First-principles data

crystal, space group, case, method, remark, result, observed
Zn5TeSe4, I-4m2, "V on Zn's site, site 4e at 0 0 0.19", r2SCAN with HSE06 band edges, -, unpaired-spin count for q = +1 2; unpaired-spin count for q = 0 3, -
cubic Zn7MgSe8, "F-43m, no. 216", "Li-for-Zn substitution (Li_Zn), Wyckoff site 4b, x = 0.5, y = 0.5, z = 0.5, growth conditions minimizing the defect formation energy", r2SCAN with HSE06 band edges, -, formation energy ΔEf with the Fermi level at the center of the bandgap 0.01 eV, -
monoclinic HfAgKTe2Se, "P2_1/m, no. 11", Ni-for-Hf substitution (Ni_Hf), r2SCAN+rVV10 with HSE06 band edges, further charges may be stable, "ZPL position for electron capture by a center of charge -1 0.34 eV; lattice reorganization energy λ (e⁻ capture, initial q = -1) 0.17 eV; average phonon energy for electron capture in charge state -1 13 meV; lower bound on the Huang–Rhys factor S for electron capture in charge state -1 12.4; classical NMP barrier (e⁻ capture, initial charge state -1) 0.05 eV", -
orthorhombic In2BaSe4, "Fddd, no. 70", interstitial In (In_i), r2SCAN+rVV10 with HSE06 band edges, further charges may be stable, "ZPL position for electron capture by a center of charge +3 2.35 eV; lattice reorganization energy λ (e⁻ capture, initial q = +3) 1.07 eV; average phonon energy for electron capture in charge state +3 14 meV; lower bound on the Huang–Rhys factor S for electron capture in charge state +3 75.8; classical NMP barrier (e⁻ capture, initial charge state +3) 0.38 eV; PL peak position for radiative electron capture by the +3 charge state 1.28 eV", -
β-Ga2Se3, -, "Ce-for-Ga substitution (Ce_Ga), under growth conditions most conducive to the defect, on the 4a site at (0.03, 0.25, 0.5)", r2SCAN with HSE06 band edges, -, "E_f(q = +1, EF = E_VBM) 1.37 eV; E_f(q = 0, EF = E_VBM) 1.86 eV; E_f(q = -1, EF = E_VBM) 4.18 eV; E_f(q = -2, EF = E_VBM) 6.33 eV", -
ScAlN2, Pmc21, "interstitial Al, in the growth that favours it most", r2SCAN with HSE06 band edges, further charges may be stable, formation energy ΔEf with the Fermi level at the center of the bandgap 2.02 eV, -
monoclinic WInO4, "P2_1/c, no. 14", "(001) surface plane, O-terminated, with O and InW beneath, from the bulk band edges", r2SCAN+U, -, E_vac − E_CBM 4.33 eV, -
orthorhombic CoFe3, "Immm, no. 71", "(011) surface plane, terminated by half a plane of Fe, with Fe and Co beneath", r2SCAN, -, specific surface energy 2.80 J/m², -
tetragonal NiSi3P4, "I-42m, no. 121", "(001) surface plane, terminated by 2 P, with 2 Si beneath, from the bulk band edges", r2SCAN, -, E_vac − E_VBM 5.13 eV, -
α-CaF2, -, O-Na pair (O_F–Na_Ca), PBE0, -, (-/2-) level relative to the valence band maximum 5.67 eV, -
tetragonal Ti2MgO4, "I4_1/a, no. 88", -, r2SCAN+U, -, energy above the convex hull 0.0 meV per atom; mass per unit volume 3.89 g/cm^3, "Ti2MgO4 (spinel, Fd-3m): density = 4.05 g/cm³ (pycnometry)"
orthorhombic Ho4DySm3, "Pmn2_1, no. 31", "neutral vacant Dy site (Va_Dy), Dy-rich growth conditions", r2SCAN, -, formation energy of the unrelaxed defect 2.04 eV; net magnetic moment change without the 4f contribution -2.3 μB, -
dehydroxylated pyrophyllite (Al2Si4O11), -, "B-for-Si substitution (B_Si), on the 2i (0.23, 0.51, 0.7) site", r2SCAN+rVV10 with HSE06 band edges, further charges may be stable, (0/-) level relative to the valence band maximum 2.12 eV; (0/-) level's depth below the conduction band minimum 4.00 eV, -
BaLa2Sc2O7, P42/mnm, "interstitial H, in the growth that favours it most", r2SCAN with HSE06 band edges, -, "E_f(q = +1, EF = E_VBM) -1.82 eV; E_f(q = -1, EF = E_VBM) 4.45 eV", -
orthorhombic Sn2RhLa, "Cmcm, no. 63", "(001) surface plane, terminated by half a plane of LaSn2, with Sn beneath", r2SCAN, -, E_vac − EF 3.75 eV, -
monoclinic ZnGaInO4, "P2/m, no. 10", "vacancy-Sn pair (Va_O–Sn_Ga), compositionally ordered alloy", r2SCAN, -, (3+/+) level relative to the valence band maximum 0.09 eV, -
tetragonal PdBaSi3, "I4mm, no. 107", -, r2SCAN, -, shortest Pd–Si bond length 2.47 Å; closest Si–Si contact distance 2.58 Å; shortest Ba–Si bond length 3.33 Å, -
orthorhombic MgCaB14, "Imma, no. 74", "(011) surface plane, CaB2-terminated, with 2 B beneath", r2SCAN, -, E_vac − EF 3.79 eV, -
tetragonal Ga2TeS2, "I4_1md, no. 109", "vacant Te site (Va_Te), at the chemical potential limit most favorable to the defect", r2SCAN+rVV10 with HSE06 band edges, further charges may be stable, "E_f(q = +2, EF = E_VBM) 1.59 eV; E_f(q = +1, EF = E_VBM) 2.00 eV; E_f(q = 0, EF = E_VBM) 2.11 eV; E_f(q = -1, EF = E_VBM) 3.82 eV; E_f(q = -2, EF = E_VBM) 5.93 eV", -
cubic GaP, "F-43m, no. 216", "migration of the Br interstitial, zinc-blende, 1+ charge state", HSE06, -, 3D migration barrier 1.09 eV, -
rhombohedral Tl6TeO6, "R-3, no. 148", "(10-11) surface plane, Tl-terminated, with TlO beneath", r2SCAN, -, specific surface energy 0.20 J/m², -
Cu2SiSe2S, Cmc21, "(310) surface, ending in Se (out of SiSe2S) over Cu, SiSeS (out of SiSe2S) and Cu", r2SCAN, -, out-of-plane displacement of outer selenium atoms (positive away from the slab centre) -0.03 Å, -
rhombohedral CrFeO3, "R-3, no. 148", "(01-12) surface plane, terminated by 2 O, with Fe beneath", r2SCAN+U, -, out-of-plane displacement of outer oxygen atoms (positive away from the slab centre) -0.05 Å, -
monoclinic Ba2CaB2O6, "C2/m, no. 12", "vacant Ba site (Va_Ba), at the chemical potential limit most favorable to the defect", r2SCAN with HSE06 band edges, further charges may be stable, "E_f(q = -1, EF = E_VBM) 3.82 eV; E_f(q = -2, EF = E_VBM) 5.50 eV", -
C49 TiSi2, "Cmcm, no. 63", Y as a dilute alloying solute, r2SCAN, it replaces Ti, heat of solution ΔH_sol at the solubility limit 1.56 eV; solute relaxation volume 14.4 Å³ per solute atom, -
triclinic GeVTe3, "P-1, no. 2", "(001) surface plane, terminated by 3 Te, with Ge beneath", r2SCAN+rVV10, -, out-of-plane displacement of outer tellurium atoms (positive away from the slab centre) 0.04 Å, -
tetragonal Cu2SrO4, "I4_1/a, no. 88", vacant Sr site (Va_Sr), r2SCAN with HSE06 band edges, further charges may be stable, (2+/0) level relative to the valence band maximum 0.77 eV; (2+/0) level's depth below the conduction band minimum 1.54 eV; (0/2-) level relative to the valence band maximum 1.25 eV; (0/2-) level's depth below the conduction band minimum 1.07 eV, -
diamond-cubic Ge, "Fd-3m, no. 227", "Ni interstitial defect (Ni_i), at the chemical potential limit most favorable to the defect", r2SCAN with HSE06 band edges, further charges may be stable, formation energy ΔEf with the Fermi level at the center of the bandgap 2.02 eV, -
tetragonal InBa3Se4Br, "I4/mcm, no. 140", Sn-for-In substitution (Sn_In), r2SCAN+rVV10 with HSE06 band edges, -, unpaired-spin count for q = +1 0.00; unpaired-spin count for q = 0 1; unpaired-spin count for q = -1 0.00, -
orthorhombic Ru2Si3, -, "neutral vacant Si site (Va_Si), 8d (0.07, 0.21, 0.94), Si-rich chemical potentials", r2SCAN, -, formation energy of the unrelaxed defect 4.01 eV, -
monoclinic Al2Ag2Te3Se, "C2, no. 5", antisite Se on the Al sublattice (Se_Al), r2SCAN+rVV10 with HSE06 band edges, -, unpaired-spin count for q = +1 0.00; unpaired-spin count for q = 0 1; unpaired-spin count for q = -1 0.00; unpaired-spin count for q = -2 1; unpaired-spin count for q = -3 0.00, -
rock-salt InTe, -, "(110) surface plane, terminated by half a plane of InTe, with InTe beneath", r2SCAN+rVV10, -, specific surface energy 0.48 J/m², -